When Rb2Lu4Cu4S9 (space group C2/m) is calculated with r2SCANh, the calculated energy gap is 1.90 eV.